{"compound": "tetragonal niobium trialuminide (NbAl₃)", "space_group": "I4/mmm, No. 139", "system": "Oᵢ migration, along the fastest diffusion direction, in the (001) plane", "method": "r2SCAN + harmonic transition-state theory", "remark": "not checked against measurements", "base-10 logarithm of the diffusivity D (m²/s) at 100 °C": -14.1, "base-10 logarithm of the diffusivity D (m²/s) at 400 °C": -10.8, "base-10 logarithm of the diffusivity D (m²/s) at 800 °C": -9.2, "effective activation energy of diffusivity, −kB d(ln D)/d(1/T), at 400 °C [eV]": 0.55, "common logarithm of the diffusion frequency factor D₀ in m²/s at 400 °C": -6.6}
{"compound": "gas-phase reaction W(NEt2)5 → WH(NEt2)4 + EtN=CHMe", "method": "r2SCAN-D4//PBE0-D3(BJ)", "remark": "not checked against measurements", "single-step barrier height in enthalpy at 298 K [kJ/mol]": 142.3}
{"compound": "pristine Co(0001)", "system": "O atom (in Cl3MoO; bonded to Mo, and to 3 Co of the surface) of the adsorbed product of the step MoOCl4 → MoOCl3* + Cl*, 1.19 nm⁻² coverage", "method": "PBEsol ΔSCF on r2SCAN+rVV10 geometries", "remark": "not checked against measurements; the product may have lower forms", "O 1s binding energy plus the adsorbate-free surface's work function minus the 1s binding energy of O bonded to Mo in gaseous MoOCl₄ [eV]": -3.39}
{"compound": "substitutional nitrogen impurity (N_O) in amorphous In-Ga-Zn-O of composition In:Ga:Zn = 4:2:3", "system": "in place of an O atom that had three In neighbors at 2.07, 2.10 and 2.17 Å, Fermi level at the bottom of the conduction band, with 1/2 N₂ and 1/2 O₂ as references", "method": "DD-PBE0", "remark": "a learned potential made the glass; not checked against measurements, and a related check on crystals missed; one site in one model", "formation energy of the defect in the +1 charge state [eV]": 5.67, "formation energy of the defect in the -1 charge state [eV]": 4.03}